{"formula": "Nb₂C (niobium hemicarbide)", "sg": "No. 62", "case": "silicon-for-carbon substitution, 1 in 8", "xc": "r2SCAN", "a-axis lattice constant [Å]": 11.12, "cell length b [Å]": 3.143, "c-axis lattice parameter [Å]": 5.009, "⟨dNN⟩ (dopant site, 6-fold coordination) [Å]": 2.388, "volume change per atom [%]": 3.641}
{"formula": "Hf₃Ni₄As₄", "sg": "No. 1", "case": "tin-for-arsenic substitution (site 1 of 4), 1 in 12", "xc": "r2SCAN", "a-axis lattice constant [Å]": 3.801, "cell length b [Å]": 6.415, "c-axis lattice parameter [Å]": 7.200, "⟨dNN⟩ (dopant site, 7-fold coordination) [Å]": 2.697, "volume change per atom [%]": 1.050}
{"formula": "YRhBi2", "sg": "P4/nmm", "xc": "r2SCAN", "a-axis lattice constant [Å]": 4.562, "c-axis lattice parameter [Å]": 9.492, "ρ [g cm⁻³]": 10.25, "mean distance to the closest neighbouring atom [Å]": 2.970, "smallest interatomic separation [Å]": 2.759}
{"formula": "Cu₆MnWSe₈", "sg": "No. 115", "case": "arsenic-for-selenium substitution (next to 3 Cu and 1 Mn), 1 in 16", "xc": "r2SCAN", "a-axis lattice constant [Å]": 7.904, "c-axis lattice parameter [Å]": 5.595, "⟨dNN⟩ (dopant site, 4-fold coordination) [Å]": 2.374, "volume change per atom [%]": 0.172}
{"formula": "BaGaP2O8", "sg": "C2/m", "xc": "r2SCAN", "a-axis lattice constant [Å]": 8.109, "cell length b [Å]": 5.171, "c-axis lattice parameter [Å]": 7.778}
{"formula": "Cu₂CdGeSe₄ (copper cadmium germanium selenide)", "sg": "No. 7", "xc": "r2SCAN", "a-axis lattice constant [Å]": 6.635, "cell length b [Å]": 6.987, "c-axis lattice parameter [Å]": 10.38}
{"formula": "SrZn3Ga9", "sg": "C2/m", "case": "Si substituting for Ga (site 1 of 5), 5.56% Si", "xc": "PBEsol", "a-axis lattice constant [Å]": 5.111, "cell length b [Å]": 14.84, "c-axis lattice parameter [Å]": 6.672, "⟨dNN⟩ (dopant site, 6-fold coordination) [Å]": 2.667, "volume change per atom [%]": -0.703}
{"formula": "Y₄GeBi₂Te", "sg": "No. 10", "xc": "r2SCAN", "a-axis lattice constant [Å]": 7.577, "cell length b [Å]": 4.362, "c-axis lattice parameter [Å]": 7.579}
{"formula": "Ag₂GeSeTe₂", "sg": "No. 8", "case": "lead-for-germanium substitution, 1 in 6", "xc": "r2SCAN", "a-axis lattice constant [Å]": 7.529, "cell length b [Å]": 13.24, "c-axis lattice parameter [Å]": 7.190, "⟨dNN⟩ (dopant site, 4-fold coordination) [Å]": 2.882, "volume change per atom [%]": 1.528}
{"formula": "ScHf₃Pt₁₂", "sg": "No. 123", "xc": "r2SCAN", "a-axis lattice constant [Å]": 3.999, "c-axis lattice parameter [Å]": 15.99}
{"formula": "ZrSnS₄", "sg": "No. 4", "xc": "r2SCAN", "a-axis lattice constant [Å]": 6.356, "cell length b [Å]": 6.098, "c-axis lattice parameter [Å]": 6.870}
{"formula": "Mg₃V₂O₈ (magnesium orthovanadate)", "sg": "No. 64", "case": "phosphorus-for-oxygen substitution (site 1 of 3), 1 in 16", "xc": "r2SCAN", "a-axis lattice constant [Å]": 6.146, "cell length b [Å]": 11.70, "c-axis lattice parameter [Å]": 8.545, "mean nearest-neighbor distance dNN of the dopant site [Å]": 2.167, "volume change per atom [%]": 7.410}